Simulation summary

[HSE06] CaZrNbVO8 (I-4m2): calculated Eg = 4.53 eV